LiAgTaNbO₆ (R3), uniaxial strain ∥ [11̄00]: -1% | PBEsol | volume per atom: 11.4 Å³/atom
CsGeI₂Br (Pmmm), uniaxial strain ∥ [100]: -2% | PBE | volume per atom: 40.1 Å³/atom
Sr₂WCrO₆ (Fmmm) | PBE+U | unit-cell edge length a: 7.869 angstrom | lattice parameter b: 8.042 angstrom | c-axis lattice parameter: 8.091 angstrom
Li₂AgCl₃ (Immm), (100) biaxial strain, ε = +0.8% | PBEsol | lowest Γ-point phonon frequency excluding acoustic modes (imaginary reported as negative): 47.19 cm^-1 | mean electronic dielectric constant ε_∞: 3.728 | isotropically averaged refractive index n(λ → ∞): 1.931
TaGeSi (I4mm), (001) biaxial strain, ε = +0.75% | r²SCAN | calculated bandgap energy: 0.00 eV [lab value: unstrained TaGeSi (phase not stated): band gap = 0 eV (metallic, no gap)]
Gd2O3 (P-3m1), on the lattice of La2O3 | PBEsol | nearest-neighbor distance averaged over all atoms: 2.415 angstrom | mean Gd-site bond distance (CN = 7): 2.507 angstrom
GaAl₂N₃ (P3m1), P3m1 site ordering, fraction of unlike pairs = 17% | LDA (remark: doubtful: it includes the strain energy of another functional's geometry) | formation energy: -1.45 eV per atom
GaVTe₄ (P2/m), uniaxial strain ∥ [001]: -0.5% | PBE+D3(BJ) | density of electronic states g(E) within roughly 0.4 eV on either side of the Fermi level: 0.593 states/eV per atom | largest on-site spin moment: 1.144 μB
BaFe₂TiO₆ (R3), uniaxial strain ∥ [0001]: -1% | r²SCAN (remark: doubtful) | electron band mass: 5.15 m₀
ordered ZrGe₀.₅Si₀.₅O₄ (Cmmm) | r²SCAN | calculated minimum direct band gap: 1.811 eV
PbFeCO2 (P4/mmm) | SevenNet-0 (machine-learned potential) | lowest Γ-point phonon frequency excluding acoustic modes (imaginary reported as negative): -146.6 cm^-1
Zn₂YNbO₆ (Cc) | r²SCAN | calculated bandgap energy: 3.50 eV
ordered AlP₀.₇₅As₀.₂₅ (R3m), [11̄00]–[0001] shear strain: +6.75% | MACE-MPA-0 (machine-learned potential) | strain energy E_s: 11.52 meV/atom | shear component of the stress tensor: 2.565 GPa
Mn₂IrCo (C2/m) | PET-OMat-S (machine-learned potential) (remark: not the ground state) | lowest Γ-point phonon frequency excluding acoustic modes (imaginary reported as negative): 125.1 cm^-1
C15 ZrV₂ | LDA | density of electronic states g(E) within roughly 0.2 eV on either side of the Fermi level: 1.692 states/eV per atom
Pb₂TiRuO₆ (P4/mmm) | MACE-MPA-0 (machine-learned potential) | arithmetic mean of the Voigt and Reuss shear moduli: 66.85 GPa | Hill Young's modulus E_H: 178.2 GPa | C11: 263.9 GPa | C12: 131.1 GPa | C13: 134.4 GPa | C33: 267.1 GPa
TiPtCo₂Si₄ (Pm) | PBEsol | mean Co-site bond distance (CN = 6): 2.318 angstrom
demicheleite-(Cl) (BiSCl), uniaxial strain ∥ [010]: +2% | PBE+D3(BJ) | maximum first-shell bond length around sulfur: 2.728 angstrom | mean ε_trans: -0.767 %
CSi₃ (P4̄m2), [100]–[001] shear strain: +0.75% | PBEsol | nearest-neighbor distance averaged over all atoms: 2.048 angstrom | shortest Si–neighbor distance in the first coordination shell: 1.974 angstrom | maximum first-shell bond length around silicon: 2.276 angstrom
TiW (Cmmm), (001) biaxial strain, ε = -2% | PBE | density of electronic states g(E) within roughly 0.2 eV on either side of the Fermi level: 1.400 states/eV per atom | average v_F: 4.109 10⁵ m/s
ScGaO3 (R3c) | PBE | density ρ: 4.924 g/cc | nearest-neighbor distance averaged over all atoms: 1.978 angstrom | unit-cell edge length a: 5.221 angstrom | c-axis lattice parameter: 13.94 angstrom | mean Sc-site bond distance (CN = 6): 2.129 angstrom
Li₅TaO₅ (C2/m) | PET-MAD-S 1.6 (machine-learned potential) | volume per atom: 9.7 Å³/atom
PbSnSSe (R3m), (0001) biaxial strain, ε = -2% | optB88-vdW | calculated bandgap energy: 0.25 eV
ordered W₀.₇₅Mo₀.₂₅S₁.₅Te₀.₅ (Pm), +1.5% biaxial strain in (001), no Poisson relaxation | r2SCAN+D3(BJ) (remark: doubtful) | electron band mass: 0.64 m₀
ScYO₃ (R3̄c), fixed ScLuO₃ cell | HSE06+D3(BJ) | calculated bandgap energy: 5.18 eV [lab value: ScYO3 (phase not stated): band gap = 5.8 eV (film, co-sputtered on Ge)]
ZrNbRu₂Si₂ (Pm), at 2 gigapascals | PET-OMAD-S (machine-learned potential) | volume per atom: 14.9 Å³/atom
ordered Mg₀.₅Zn₀.₅GeO₃ (R3) | PBE | electron band mass: 0.28 m₀
Ca₆CoNiTi₂O₁₂ (R32) | rigid-ion Morse (force field) | volume per atom: 12.2 Å³/atom
LaCeNiO₄ (I4mm), (001) biaxial strain, ε = +3% | PBE (remark: doubtful) | density of electronic states g(E) within roughly 0.2 eV on either side of the Fermi level: 0.990 states/eV per atom | spin polarization around the Fermi energy: 77.92 % | largest on-site spin moment: 0.612 μB | strain energy E_s: 9.633 meV/atom | average in-plane stress (σ_xx + σ_yy)/2 (tensile > 0): 5.413 GPa
Li₂NbO₂ (C2/m) | rSCAN | density of electronic states g(E) within roughly 0.4 eV on either side of the Fermi level: 0.188 states/eV per atom
MoVSe₄ (Pc) | PBEsol | mean Mo-site bond distance (CN = 7): 2.572 angstrom
laurite (RuS₂) | HSE06@PBE | calculated bandgap energy: 1.69 eV [lab value: band gap = 1.4 eV]